r2SCAN+rVV10 predicts that V₄PdTe₈ [R-3m] has a volume per atom of 25.5 A^3/atom. r2SCAN predicts that Ni₄MnY₂Ge₃ [P-4m2] has a volume per atom of 15.8 A^3/atom.